Simulation summary

We ran ωB97X-D3(BJ) on gaseous NbCl4(OtBu)⁻ (doublet, anion of: (tert-butoxo)tetrachloroniobium) and found that its center-to-ligand d_min(Nb–Cl) is 2.356 Å, its max. central atom-ligand distance d(Nb-Cl) is 2.441 Å, its r(Nb-O) is 1.834 Å, its smallest angle subtended at niobium by two bonded chlorine atoms is 88 deg, its largest ∠Cl–Nb–Cl is 174 deg and its minimum bond angle θ(Cl–Nb–O) is 92 deg.